First-principles data

When gaseous MoOCl(OtBu)⁺ (doublet, cation of: (tert-butoxo)chlorooxomolybdenum) is calculated with ωB97X-D3(BJ), the ZPE is 3.568 eV.

We ran r2SCAN+rVV10 on the reaction HF(g) → HF(surface, split or whole) on β-Si₃N₄(0001) bearing 6.0 NH₂ and 6.0 NH per nm², following the adsorption of 2.7 HF per nm² (in-plane supercell area: 1.50 nm2) (remark: not checked against measurements) and found that its mean ΔE_rxn from zero up to this coverage is -1.22 eV and its average reaction energy from 1.3 per nm² to this coverage is -1.31 eV.

When a neutral Ar atom interacting with a neutral Pb atom in vacuum (energies in the center-of-mass system, classical scattering by the repulsive branch of the lowest state identified) is calculated with scalar-relativistic LDA (remark: not checked against measurements), the elastic momentum-transfer cross section Qm at 100 eV is 4.86 Å², the elastic momentum-transfer cross section Qm at 300 eV is 2.92 Å², the elastic momentum-transfer cross section Qm at 1000 eV is 1.56 Å² and the elastic momentum-transfer cross section Qm at 3000 eV is 0.799 Å².

We ran DFT-PBEsol on GaPd₂ [Pnma, orthorhombic] (relaxed using the r2SCAN functional, b the shortest axis and c the longest) and found that its areal ballistic conductance for transport normal to the (111) plane is 0.583 ×10¹⁵ S/m².

We ran RPBE//rev-vdW-DF2 on CH₂C(CH)O(ads) on Rh(111) (remark: the same calculation in rev-vdW-DF2 missed its lab check) and found that its ΔE_form with CH₄, H₂O and H₂ gases as the energy reference is 4.84 eV.

We ran DFT (LDA) on (Al + P)-doped rutile TiO₂ (8-f.u. cell, Ti sites substituted with 1 Al and 1 P) (stress-free P1 phase, most stable arrangement tested, ideal rutile frame with a ≤ b, single-domain state at fixed strain and 0 K) (remark: the same calculation in r2SCAN+rVV10 missed its lab check; the cell is polar, so this may be a frozen ferroelectric's response; undoped rutile TiO2 comes out much too soft) and found that its secant permittivity along c between ±1 MV/cm is 50.6, its polarization change ΔP from 0 to 1 MV/cm along the stiffer of the ±c directions is 4.23 μC/cm2, its stored energy per unit volume at 1 MV/cm applied along c in the stiffer sense is 2.10 J/cm³, its P(1 MV/cm) − P(0) along c in the softer sense is 4.55 μC/cm2 and its U_stored (E = 1 MV/cm, E ∥ c, softer polarity) is 2.30 J/cm³.

When F on O's site next to a vacancy of Zn in wurtzite ZnO [P63mc] (in its lowest form at each charge) is calculated with DFT-HSE06 (remark: not checked against measurements), the minimum principal component of the elastic dipole tensor, charge state +1, Fermi level at the valence band maximum (positive for expansion) is 6.4 eV, the intermediate principal value of the elastic dipole tensor (positive = expansive) for charge state +1, Fermi level at the VBM is 8.3 eV and the largest elastic dipole eigenvalue at charge +1, Fermi energy at the valence-band maximum (positive if the lattice expands) is 9.2 eV.

When a gallium-on-silicon substitution in 3C-carborundum (charge state -1, free-carrier scattering neglected, defect concentration 1 × 10²⁰ cm⁻³) is calculated with HSE06 (partly with r2SCAN force constants) + T-matrix and Boltzmann transport (remark: the same calculation in r2SCAN missed its lab check on dopants that give free carriers; the defect's scattering is probably a little low; may not be converged in the phonon mesh), the lattice thermal conductivity (LTC) at T = 200 K is 385 W m-1 K-1, the lattice thermal conductivity (LTC) at T = 400 K is 202 W m-1 K-1 and the lattice thermal conductivity (LTC) at T = 600 K is 142 W m-1 K-1.

We ran scalar-relativistic r2SCAN on a neutral Na atom interacting with a neutral Cs atom in vacuum (Φ = V/VC, with VC the bare-nucleus Coulomb repulsion, lowest electronic state found) (remark: not checked against measurements) and found that its screening function χ at an internuclear separation of 0.2 Å is 0.243, its screening function χ at an internuclear separation of 0.25 Å is 0.187, its screening function χ at an internuclear separation of 0.3 Å is 0.149, its screening function χ at an internuclear separation of 0.4 Å is 0.0983, its screening function χ at an internuclear separation of 0.45 Å is 0.0800 and its screening function χ at an internuclear separation of 0.5 Å is 0.0660.

When a neutral Be atom interacting with a neutral Kr atom in vacuum (spin treatment: unrestricted, state: lowest found) is calculated with scalar-relativistic r2SCAN, the mean-square total spin ⟨S²⟩ at a distance of 0.35 Å is 2.01, the mean-square total spin ⟨S²⟩ at a distance of 0.4 Å is 2.01, the mean-square total spin ⟨S²⟩ at a distance of 0.45 Å is 2.00, the mean-square total spin ⟨S²⟩ at a distance of 0.5 Å is 2.00, the mean-square total spin ⟨S²⟩ at a distance of 0.6 Å is 2.01 and the mean-square total spin ⟨S²⟩ at a distance of 0.7 Å is 0.00.

When the reaction Si-O + NH3 → Si-NH2 + H-O of one molecule with one Si-O bond in organosilicate glass (SiCOH) with CH3/Si = 2/3 (Si₂₇C₁₈O₄₅H₅₄ model) (representative scissile bond of 1.61 Å, attacked Si center 4-fold coordinated by O, departing O 2-fold by Si with a bond angle of 145°) is calculated with transition-state theory on r2SCAN+rVV10 (remark: not checked against measurements; the glass is a bond-switching model; no tunnelling or back reaction), the log10(A/s⁻¹) at 900 °C (ZPE term included in A) is 11.5.

We ran r2SCAN with HSE06 band edges on Re on Al's site in wurtzite AlN [P63mc] (remark: such peaks were too low in GaN) and found that its emission peak energy for radiative electron capture in charge state +2 is 2.43 eV.

When the reaction in which HF₂⁻ cleaves the Ge–N bond of Ge(OH)₃-NHGe(OH)₃, a model fragment of an oxidised germanium nitride surface, in an aqueous medium (extra explicit waters: 3, etchant: 1 M, mechanism: associative) is calculated with PBE0-D3(BJ)/SMD//B3LYP-D4 (remark: this method missed its lab check), the ΔG(separated reactants → reactant complex) at 25 °C is 8.7 kJ/mol, the free-energy difference at 25 °C (first intermediate, an adduct, minus separated reactants) is 3.1 kJ/mol, the relative free energy of the second transition structure (H transfer) at 25 °C, with the sum of the isolated reactants set to zero is 18.4 kJ/mol, the Gibbs free energy of the second intermediate (adduct) relative to the separated reactants at 25 °C is -19.3 kJ/mol, the free energy of the third transition state (Ge-N bond breaking) with respect to the isolated reactants at 25 °C is 8.2 kJ/mol and the Gibbs free energy change from the separated reactants to the product complex at 25 °C is -10.7 kJ/mol.

We ran harmonic transition-state theory on r2SCAN+rVV10//rev-vdW-DF2 on the reaction CH3CH* → CH3C* + H* on Ni(111) (remark: the same calculation in rev-vdW-DF2 missed its lab check on barriers) and found that its log10 of the forward rate constant in s⁻¹ at 200 °C is 11.6, its log10 of the forward rate constant in s⁻¹ at 300 °C is 11.9, its log10 of the forward rate constant in s⁻¹ at 400 °C is 12.1 and its log10 of the reverse rate coefficient in s⁻¹ per surface site at 300 °C, for unit coverages of the reacting species is 6.6.

We ran ωB97M-V//r2SCAN+rVV10 on the reaction O-H* + Hf(MeCp)2Me(OMe) → O-Hf(MeCp)2(OMe)* + CH4 (Hf(MeCp)2Me(OMe) = methoxo(methyl)bis(methylcyclopentadienyl)hafnium) at a full inhibitor layer of (dimethylamino)trimethylsilane (bound by SiMe3(NMe2) + H* → SiC3H9* + C2H7N; 2.5 per nm²), less one molecule per cell, on amorphous HfO2 with 6.7 OH per nm² (1.19 nm² cell) (remark: not checked against measurements; a spectator ligand has slipped on or left its metal; one patch of a glass that a learned potential made) and found that its reaction energy from the separated reactants to the adsorbed products is -1.43 eV.

We ran r2SCAN ΔSCF on r2SCAN+rVV10 geometries on a surface Al atom (bonded to 7 Al, and to Cl and Mo of the adsorbate; 0.3 Å above the adsorbate-free surface's top heavy atom) beside the adsorbed product of the step MoCl5 → MoCl4* + Cl* on clean Al(111) (surface coverage 0.91 nm⁻²) (remark: its lab check passed, but had no case like this; the product may have lower forms) and found that its Al 2p3/2 binding energy (referenced to the Fermi level, calibrated to one measured line) is 73.19 eV, its ΔBE(Al 2p3/2) vs. the substrate peak is 0.54 eV, its initial-state Al 2p3/2 chemical shift referenced to the substrate signal is 0.49 eV and its final-state relaxation term in BE(Al 2p3/2) − BE(substrate Al 2p3/2) is 0.05 eV.